First-principles data

We ran HSE06+D3 on ordered MgTe0.2Se0.8 (space group R3m, no. 160) and found that its cell volume per atom is 20.4 Å^3/atom.
When Al5Ga2Ru6Li4 (space group I4/mmm, no. 139) is calculated with r2SCAN+rVV10, the crystallographic density Dx is 6.07 g/cm3, the energy relative to competing phases is 32 meV atom⁻¹, the E_coh is 4.69 eV per atom and the DOS(EF) is 0.64 per eV per atom.
We ran r2SCAN meta-GGA on PbNi14Nb4Sb2 (space group I4/mmm, no. 139) and found that its E_f is -0.20 eV per atom.
When the (0001) AlBe8Cu3 surface (space group R3m, no. 160) (slab: large) is calculated with r2SCAN meta-GGA, the E_ads(Cl) from r2SCAN is -1.90 eV, the adsorption energy of OH calculated with the r²SCAN functional is -2.29 eV and the r2SCAN adsorption energy of Cl relative to that of OH is 0.39 eV.
We ran DFT (PBEsol) on Sc3SbTe (space group Pnma, no. 62) and found that its K0 is 76 GPa.
We ran r2SCAN meta-GGA on IrHf2ScGeSi (space group Cmcm, no. 63) and found that its E_f is -0.91 eV per atom.
When Bi4S3F6 (space group I-43d, no. 220) is calculated with r2SCAN meta-GGA, the net spin moment is 0.00 μ_B/atom.
When CaSrSiO4 (space group Pnma, no. 62) is calculated with HSE06 hybrid DFT, the calculated bandgap energy is 5.74 eV.